DFT results

[r²SCAN] half-Heusler MgAuSn (space group F-43m): photon-energy span of the optically clear window above the lowest-lying plasmon mode = 0.00 eV, width of the spectral range with hyperbolic behavior = 0.00 eV, C* (CIE L*C*h) = 41.6, L* = 59, a* value = 39, colour coordinate b* = -15
[r2SCAN+rVV10] CaY2O2 (space group I4/mmm): photon-energy span of the optically clear window above the lowest-lying plasmon mode = 1.35 eV, width of the spectral range with hyperbolic behavior = 0.29 eV, C* (CIE L*C*h) = 49, L* = 74, a* value = -9, colour coordinate b* = 48
[r2SCAN+rVV10] Y5S6 (space group C2/m): photon-energy span of the optically clear window above the lowest-lying plasmon mode = 1.14 eV, width of the spectral range with hyperbolic behavior = 0.00 eV, C* (CIE L*C*h) = 56, L* = 51, a* value = 44, colour coordinate b* = 35
[r²SCAN] Li3Ta12O31 (space group Pm): photon-energy span of the optically clear window above the lowest-lying plasmon mode = 2.82 eV, width of the spectral range with hyperbolic behavior = 0.54 eV, C* (CIE L*C*h) = 3, L* = 45, a* value = 0.00, colour coordinate b* = -3
[r²SCAN] Ni2FeO4 (space group Fd-3m): photon-energy span of the optically clear window above the lowest-lying plasmon mode = 0.41 eV, width of the spectral range with hyperbolic behavior = 0.00 eV, C* (CIE L*C*h) = 9, L* = 61, a* value = -1, colour coordinate b* = -8
[r²SCAN] ScHfN2 (space group I4_1/amd): photon-energy span of the optically clear window above the lowest-lying plasmon mode = 0.45 eV, width of the spectral range with hyperbolic behavior = 0.00 eV, C* (CIE L*C*h) = 98, L* = 90, a* value = -9, colour coordinate b* = 98
[r²SCAN] Co2FeSi (space group Fm-3m): photon-energy span of the optically clear window above the lowest-lying plasmon mode = 0.08 eV, width of the spectral range with hyperbolic behavior = 0.00 eV, C* (CIE L*C*h) = 9, L* = 82, a* value = -9, colour coordinate b* = 0.0
[r²SCAN] TaWSe4 (space group P-6m2): photon-energy span of the optically clear window above the lowest-lying plasmon mode = 0.12 eV, width of the spectral range with hyperbolic behavior = 0.27 eV, C* (CIE L*C*h) = 10, L* = 65, a* value = 1, colour coordinate b* = -10